Computed values

Calculations on CaNaO6Ta2 [Cmmm] with r2SCAN+rVV10 yield a transparency bandwidth above the lowest plasmon energy of 2.86 eV, an energy width of the hyperbolic regime of 0.34 eV, a chroma C* of 40, a CIE L* of 36, an a* of 36 and a b* (yellowness/blueness) of 16.